Computed values

According to MACE-MPA-0 (machine-learned potential), FePd2Cu (P4/mmm) (uniaxial [001] strain of +1.5%) has an E_strain of 0.773 meV atom⁻¹ and a uniaxial stress (+ tensile, − compressive) of 1.164 GPa.
At the r2SCAN level, Cu2InGaO4 (P2/m) (remark: without LO-TO splitting) shows a maximum zone-center phonon frequency (no LO-TO splitting) of 696 cm^-1.